DFT results

Compound; Case; Method; Remark; Weakening of adsorption relative to the clean surface (positive if weaker) [eV]
chemisorbed H atom on acac-modified Ru(0001) (ligand density 1.9 nm⁻²); 1.59 nm² cell, acac: acetylacetonate; r²SCAN+rVV10//rev-vdW-DF2; "the same calculation in rev-vdW-DF2 missed its lab check on clean surfaces; the clean surface's cell may differ in width"; 0.06
CHOH on Cl/Mo(110) at an Cl precoverage of 8.9 atoms/nm²; 1.12 nm² surface supercell; RPBE//rev-vdW-DF2; "the same calculation in rev-vdW-DF2 missed its lab check on clean surfaces; an adsorbed state may be short-lived"; 1.59